Calculated properties

compound, system, method, remark, result
glassy InGaZnO4, "O atom (bonded to 1 In, 1 Ga and 2 Zn; 3.35 Å from the defect) at an O vacancy holding one H (charge -1; as H on metal; the missing O was bonded to 1 In, 1 Ga and 1 Zn; nearest metals Ga at 1.8 Å, Zn at 2.1 Å, In at 2.6 Å, Zn at 2.7 Å and Zn at 3.3 Å)", r2SCAN, "not checked against measurements; a learned potential made the glass; it may ionize in a larger cell; metals trap two of the electrons, and in HSE06 such forms are almost never as stable as charge +1; includes a lasting rearrangement of the glass; without the cell's charged background, about 0.2 eV higher per unit of positive charge; with the core hole its sign may differ", "O 1s binding energy shift without final-state effects, relative to the O average in the defect-free film 0.37 eV; O 1s binding energy shift in the initial-state approximation, relative to the same atom without the defect 0.01 eV"
amorphous SiO2 with 4.1 OH per 100 Å² of surface, "reaction O-H* + Ru(EtCp)2 → O-Ru(EtCp)* + EtCpH (Ru(EtCp)2 = bis(ethylcyclopentadienyl)ruthenium) at a full inhibitor layer of bis(dimethylamino)dimethylsilane (bound by SiMe2(NMe2)2 + H* → SiC4H12N* + C2H7N; 2.1 per nm²), cell footprint 1.45 nm²", HSE06-D3(BJ)//r2SCAN+rVV10, not checked against measurements; one patch of a glass that a learned potential made; the slab has a lower form, ETS relative to the separated reactants 2.59 eV; activation energy from the adsorbed state 3.45 eV; energy of the adsorbed products relative to the separated reactants 1.98 eV; reaction energy between isolated reactants and isolated products 2.35 eV